DFT results

According to TASK, V_O + H near the interface of a-HfO₂ on a-In₃GaZn₂O₈ (at a depth of 0.5 Å in amorphous In₃GaZn₂O₈ from interface 1) (remark: one site in one model; a metastable level in HSE06; the passivant doesn't stay bonded at the defect; the same calculation in HSE06 missed its lab check) has a defect level (+3/+2) above EV of a-In₃GaZn₂O₈ of 1.37 eV and a defect level (+2/+1) above EV of a-In₃GaZn₂O₈ of 0.26 eV.
At the HISS level, an O vacancy with added N near the interface of amorphous Al2O3 on amorphous In3GaZn2O8 (5.2 Å into the amorphous Al2O3 from interface 1) (remark: one site in one model; the same calculation in HSE06 missed its lab check) shows a defect level (+1/0) above EV of a-In₃GaZn₂O₈ of 1.90 eV and a defect level (0/-1) above EV of a-In₃GaZn₂O₈ of 2.60 eV.